Formula; Symmetry; Functional; Atomic volume [Å3/atom]
AgPd12Hf3; P4/mmm; r2SCAN; 16
Ce2LiCs3Te6; C2/m; r²SCAN+rVV10; 40